Task: estimate the DFT-PBEsol result for substitutional gallium on the germanium site (GaGe) in Li2PbGeCl6 (R3, #146) (1 in 4).
Answer: net spin moment of the cell 1 μB and largest spin moment on one atom 0.359 μB

Task: estimate the DFT-PBEsol result for Rh substituting for Pb in galena (PbS) (Fm-3m) (1 in 16) (remark: doubtful).
Answer: net spin moment of the cell 1 μB and largest spin moment on one atom 0.321 μB

Q: What does DFT (r2SCAN) give for Al substituting for B in MnB2TiO6 (R-3) (7.14% Al)?
A: The net spin moment of the cell is 35 μB and the largest spin moment on one atom is 4.384 μB.

Q: What does DFT-PBEsol give for a neutral Li-on-Ta antisite in LiSr3TaO6 (R-3c) (44-atom cell)?
A: The net spin moment of the cell is 4 μB and the largest spin moment on one atom is 0.517 μB.

Task: estimate the DFT (LDA) result for substitutional phosphorus on the selenium site (PSe) (site 2 of 6) in In3AlSe6 (Cm, #8) (1 in 18).
Answer: net spin moment of the cell 1 μB and largest spin moment on one atom 0.715 μB

Task: estimate the DFT-PBEsol result for substitutional rhenium on the zinc site (ReZn) in ZnTe (P6_422, #181) (1 in 12).
Answer: net spin moment of the cell 1 μB and largest spin moment on one atom 0.652 μB

Q: What does hybrid DFT (HSE06) give for substitutional beryllium on the cobalt site (BeCo) in L12-ordered CoPt3 (1 in 8) (remark: doubtful)?
A: The net spin moment of the cell is 22.52 μB.

Q: What does r2SCAN+rVV10 give for substitutional lead on the sodium site (PbNa) in CsNa2TaS4 (I-42m, #121) (1 in 8)?
A: The net spin moment of the cell is 1 μB and the largest spin moment on one atom is 0.294 μB.

Q: What does DFT-PBEsol give for substitutional manganese on the aluminum site (MnAl) in cubic AlN (F-43m, #216) (1 in 27)?
A: The net spin moment of the cell is 4 μB and the largest spin moment on one atom is 3.085 μB.

Task: estimate the PBEsol+SOC result for substitutional titanium on the indium site (TiIn) in chalcopyrite AgInS2 (I-42d, #122) (1 in 10) (remark: doubtful: the moment doesn't fit the electron count, so bands are partly filled on this k-mesh).
Answer: net spin moment of the cell 0.750 μB, largest spin moment on one atom 0.572 μB and largest orbital moment on one atom, in size 0.023 μB

Q: What does r2SCAN+D3(BJ) give for substitutional fluorine on the oxygen site (FO) (site 2 of 2) in Na2TiTeO6 (R3, #146) (1 in 18)?
A: The net spin moment of the cell is 1 μB and the largest spin moment on one atom is 0.160 μB.

Task: estimate the PBEsol+D3(BJ) result for substitutional gallium on the cadmium site (GaCd) in Cs3CdBr5 (I4/mcm, #140) (1 in 4).
Answer: net spin moment of the cell 1 μB and largest spin moment on one atom 0.310 μB